Er3Si5/InAs (110) stack | r2SCAN | interfacial energy: -0.23 J/m2
Pt5Ga3/CdZnTe2 (110) stack | r2SCAN | interfacial energy: 0.84 J/m2